First-principles data

AuSnSb [P3m1], at 3 GPa | vdW-DF-cx | volume per atom: 24.0 Å³/atom